Computed values

V2NbTa2C5 in Imm2 | PET-OMAD-S (machine-learned potential) | softest optical mode frequency at q = 0 (negative if unstable): 87.98 1/cm
LiInO2 in No. 166, uniaxial [0001] strain of +0.75% | PET-OMAD-S (machine-learned potential) | softest optical mode frequency at q = 0 (negative if unstable): 108.1 1/cm
Mg4Sn3SiP8 in No. 156 | PBE | softest optical mode frequency at q = 0 (negative if unstable): 54.54 1/cm
Zn2SSe in No. 156, uniaxial [11-20] strain of -1% | Stillinger-Weber (force field) | softest optical mode frequency at q = 0 (negative if unstable): 97.79 1/cm
GeSi2 in Imm2, +0.8% biaxial strain in the (001) plane | r2SCAN | softest optical mode frequency at q = 0 (negative if unstable): 109.9 1/cm
CsLaS2 in No. 166, biaxially strained by +3% in the (0001) plane | PET-OMAD-S (machine-learned potential) | softest optical mode frequency at q = 0 (negative if unstable): 54.66 1/cm
Ti2NbAl5 in No. 25 | PET-OMAD-S (machine-learned potential) | softest optical mode frequency at q = 0 (negative if unstable): 159.7 1/cm
SnS2, 2D sheet, +4% uniaxial strain along the shortest lattice vector, other dimensions fixed | PBEsol | softest optical mode frequency at q = 0 (negative if unstable): 184.4 1/cm
YTe in No. 187, biaxially strained by +2.25% in the (0001) plane | MACE-MPA-0 (machine-learned potential) | softest optical mode frequency at q = 0 (negative if unstable): 124.9 1/cm
Mg2Cu3Au in No. 166 | EAM (force field) (remark: doubtful: it relaxed to a cell whose proportions differ from the given one's by over 8%) | softest optical mode frequency at q = 0 (negative if unstable): 37.67 1/cm
L12-ordered Fe3Pt, pressure: 12 GPa | PBEsol | softest optical mode frequency at q = 0 (negative if unstable): 149.5 1/cm
Sn3SSe2 in P-3m1, at 4.5 GPa | PBEsol | softest optical mode frequency at q = 0 (negative if unstable): 72.52 1/cm
SnGeTe2 in R-3m | PBE | softest optical mode frequency at q = 0 (negative if unstable): -61.31 1/cm
PbGe5C2 in No. 156 | GFN1-xTB (tight binding) | softest optical mode frequency at q = 0 (negative if unstable): 13.12 1/cm
D022 TaGa3 | PBEsol | softest optical mode frequency at q = 0 (negative if unstable): 88.98 1/cm
Al4PAs3 in No. 25 | PBEsol | softest optical mode frequency at q = 0 (negative if unstable): 84.53 1/cm
Cs2LiInCl6 in No. 225 | PET-OMAD-S+D3(BJ) (machine-learned potential) | softest optical mode frequency at q = 0 (negative if unstable): 55.64 1/cm
HfSSe, sheet | PBE | softest optical mode frequency at q = 0 (negative if unstable): 100.5 1/cm
MgSnN2 in No. 160, +3% (11-20) biaxial strain, out-of-plane dimension fixed | PET-MAD-S 1.6 (machine-learned potential) | softest optical mode frequency at q = 0 (negative if unstable): 138.6 1/cm
MnFeCo6 in No. 123 | PET-OMat-S (machine-learned potential) | softest optical mode frequency at q = 0 (negative if unstable): 126.5 1/cm
YAs3O8 in Cm | MACE-MPA-0 (machine-learned potential) | softest optical mode frequency at q = 0 (negative if unstable): 58.46 1/cm
La2InAl2Sb in No. 44 | r2SCAN | softest optical mode frequency at q = 0 (negative if unstable): -42.93 1/cm
Pb2TeS in P4/mmm, +1.8% shear strain between [110] and [001] | PET-OMAD-S (machine-learned potential) | softest optical mode frequency at q = 0 (negative if unstable): -77.35 1/cm
PbCdSeTe in No. 160 | r2SCAN | softest optical mode frequency at q = 0 (negative if unstable): 46.49 1/cm
Y4Bi3Sb in No. 221 | MACE-MPA-0 (machine-learned potential) | softest optical mode frequency at q = 0 (negative if unstable): 45.39 1/cm
In2GaAsSb2 in No. 156, uniaxial [1-100] strain of -1% | PBE | softest optical mode frequency at q = 0 (negative if unstable): 33.58 1/cm
In2Bi in No. 191 | PBE | softest optical mode frequency at q = 0 (negative if unstable): -39.10 1/cm
KF in Fm-3m, +2% uniaxial strain along [001], other dimensions held | PBEsol | softest optical mode frequency at q = 0 (negative if unstable): 151.3 1/cm | ε∞ (isotropic average): 2.005 | directionally averaged long-wavelength refractive index: 1.416 | birefringence (ne − no): -0.004 [experiment: unstrained KF (Fm-3m): electronic permittivity = 1.85; unstrained KF (cubic, Fm-3m): refractive index = 1.35 (at 589 nm)]
Sn4ZnTe5 in I4/mmm | BLYP | softest optical mode frequency at q = 0 (negative if unstable): -94.28 1/cm
GaSb, biaxially strained by +1.5% in the (110) plane | revPBE+D3(BJ) | softest optical mode frequency at q = 0 (negative if unstable): 221.6 1/cm
2H-LiNbS2 in No. 194 | PBE | softest optical mode frequency at q = 0 (negative if unstable): 57.17 1/cm | ε∞ (isotropic average): 12.03 | directionally averaged long-wavelength refractive index: 3.469
Ge3Si5 in No. 38, biaxially strained by +3% in the (001) plane | r2SCAN | softest optical mode frequency at q = 0 (negative if unstable): 89.51 1/cm